Q: What does vdW-DF-cx give for Nb2Co3NiSi4 (P-4m2) (remark: doubtful: it includes the strain energy of another functional's geometry)?
A: The energy of formation is -0.56 eV per atom.

Q: What does AM05 give for SrZn5Te6 (C2/m) (remark: doubtful: it includes the strain energy of another functional's geometry)?
A: The energy of formation is -0.31 eV per atom.